PBE predicts that PbGe7 (P3m1) (-2% uniaxial strain along [0001]) has a V/N of 25.8 A^3/atom.
PBE predicts that PtIr (R-3m) has a N(E) within ~0.2 eV of EF of 1.404 states/eV per atom and an average vF of 4.695 10⁵ m/s.
PBE predicts that Bi1 Co5 Y12 (Immm) has an enthalpy of formation of -0.28 eV atom⁻¹.
SevenNet-l3i5 (machine-learned potential) gives Li1 Pt1 Si1 (F-43m) a V/N of 15.7 A^3/atom.
PBEsol gives Al8 As7 Bi1 (Pmm2) a density of 4.122 g cm⁻³, a mean nearest-neighbour distance of 2.474 angstrom, a lattice parameter a of 4.076 angstrom, a lattice constant b of 8.159 angstrom, a unit-cell parameter c of 11.50 angstrom and a ⟨d⟩ from the Bi site to its 4 NNs of 2.652 angstrom.
PBEsol+D3(BJ) predicts that Ag1 In1 O1 Se1 (Pmm2) (at 2 GPa) (remark: doubtful) has an average vF of 6.473 10⁵ m/s.
PBE+D3(BJ) predicts that Re1 S1 Se1 (R3m) has an enthalpy of formation of -0.25 eV atom⁻¹.
PET-OMAD-S (machine-learned potential) predicts that Cu6 Si1 Sn1 (Pmm2) (+2.4% uniaxial strain along [010], other dimensions held) has an energy difference ΔE with respect to the unstrained lattice of 3.066 meV atom⁻¹ and a uniaxial tensile stress (negative in compression) of 3.097 GPa.
PBE predicts that O6 Sn2 Ti1 Zr1 (Amm2) has an enthalpy of formation of -2.37 eV atom⁻¹.
optB88-vdW gives Cu1 La1 Ni4 (P-6m2) (remark: doubtful: it includes the strain energy of another functional's geometry) an enthalpy of formation of -0.30 eV atom⁻¹. Measurements on Cu1 La1 Ni4 (P6/mmm) find a formation enthalpy of -143.1 kJ/mol (298 K).
PBE+U predicts that Ce3 O8 Zr1 (P4/mmm) has a V/N of 13.2 A^3/atom.
PBE+U gives Mn1 O6 W1 Y1 (C2/c) a net magnetization of 0.44 μB per atom.